DFT results

[MACE-MPA-0 (machine-learned potential)] Ni4Cu5Ru3 (P3m1): atomic volume = 12.3 Å3/atom
[HSE06] tin ditelluride (SnTe₂) (P6₃mc, no. 186) (remark: doubtful: it includes the strain energy of another functional's geometry): formation energy per atom = -0.11 eV/atom
[PBEsol] ErRbS₂ (P6₃/mmc, no. 194): largest local magnetic moment (spin contribution) = 2.784 μ_B
[EV93] ZnCoSr₃O₆ (R3̄c, no. 167), ferromagnetic: total magnetic moment per atom = 0.09 μ_B/atom
[PBEsol] ZrLa (Pm3̄m, no. 221), constrained to the LaIn lattice: DOS within ~0.2 eV of EF = 1.629 states/eV per atom, Fermi-surface average of vF = 2.821 10⁵ m/s
[PBEsol] In₃Ru (P4₂/mnm, no. 136), -0.8% [100] uniaxial strain: atomic volume = 22.0 Å3/atom
[HSE06] Tl₃ClBr₂ (P3̄m1, no. 164): atomic volume = 37.2 Å3/atom
[SevenNet-0 (machine-learned potential)] Ni₂Co₃Ru (Amm2, no. 38): softest optical mode frequency at q = 0 (negative if unstable) = 73.47 cm^-1
[rSCAN] PtZrS₄ (P2/m, no. 10), -1% [001] uniaxial strain: effective mass of electrons = 0.45 mₑ
[r2SCAN] Zn₄Co₃ (R3̄m, no. 166): total magnetic moment per atom = 0.73 μ_B/atom
[rSCAN] In₂NiCo (P3m1, no. 156), constrained to the AgNiIn₂ lattice (remark: doubtful): Fermi-surface average of vF = 3.778 10⁵ m/s
[PBEsol] HfY₅N₆ (C2/m, no. 12): formation energy per atom = -1.89 eV/atom